Simulation summary

* potassium-doped SnSe with a dopant concentration of 10^19.3 cm⁻³, grown at 625 °C and anion share 0.7: VASP (PBEsol with hybrid band edges) log₁₀(p/cm⁻³) 19.39, log₁₀ of the concentration of compensating charges in cm⁻³ 15.75, log10 of the solid solubility limit in atoms/cm³ 20.02, dopant chemical potential relative to saturation -0.261 eV
* La2C2Te in C2/m, (111)-oriented surface: r2SCAN+rVV10 electron work function 2.70 eV
* copper(II) chromate in Cmcm: r2SCAN+U mean atomic volume 11.6 Å^3/atom
* Ge in FER-type silica with 2 Ge: r2SCAN-D4 magnitude of the CH3CN adsorption energy 67.7 kJ/mol, theoretical density 2.05 g cm⁻³, D_f 4.1 Å